Calculated properties

| crystal | symmetry | system | method | remark | result |
|---|---|---|---|---|---|
| In2CdGeAs4 | I-42m, No. 121 | H_i, at the chemical potential limit most favorable to the defect | r2SCAN+rVV10 with HSE06 band edges | - | formation energy ΔEf with the Fermi level at the center of the bandgap 1.27 eV |
| TaSe3 | P21/m | (001) surface, ending in Se over Se and Se | r2SCAN+rVV10 | - | isotropic surface stress f (tensile positive) 0.6 N/m |
| beta-V3S (110) surface | - | V termination above 2 V | DFT-r2SCAN | - | surface energy per unit area 1.72 J/m² |
| CsFe3Se2O6F6 (10-12) surface | P-3m1, No. 164 | F termination above O, from the bulk band edges | r2SCAN+U | - | IP 7.94 eV |
| InBa2SbSe5 | Cmc21, No. 36 | N_Se, 4a site (0, 0.28, 0.03), most favorable growth conditions for the defect | r2SCAN+rVV10 with HSE06 band edges | further charges may be stable; By its imaginary polar vibration the perfect crystal would distort at 0 K, and these numbers are for the undistorted form | ΔEf(q = +1) with the Fermi energy at the VBM 3.05 eV; ΔEf(q = -1) with the Fermi energy at the VBM 3.54 eV |
| D0a Cu3Ti (100) surface | - | Cu3Ti termination above Cu3Ti | DFT-r2SCAN | - | change in distance of the outermost Ti atoms from the slab midplane on relaxation -0.01 angstrom; change in distance of the outermost Cu atoms from the slab midplane on relaxation -0.04 angstrom |
| Pt2PdCoO6 (021) surface | Cmmm, No. 65 | 2 O termination above O, from the bulk band edges | r2SCAN+U | - | IP 6.05 eV |
| Cr3MgO9 (11-2) surface | Cc, No. 9 | half a plane of O termination above MgO and CrO, from the bulk band edges | r2SCAN+U | - | electron affinity 5.40 eV |